According to r²SCAN+rVV10, CsRbSiTe2Se (C2/m) has an electric field gradient Vzz at Cs of 4.96 ×10²¹ V/m², a cesium electric field gradient (EFG) asymmetry parameter of 0.77, an absolute value of eQV_zz/h at the cesium nucleus of 0.412 MHz, a Cs NQR frequency ν_NQR (highest line) of 0.083 MHz, an electric field gradient Vzz at Rb of 2.53 ×10²¹ V/m² and a rubidium electric field gradient (EFG) asymmetry parameter of 0.52.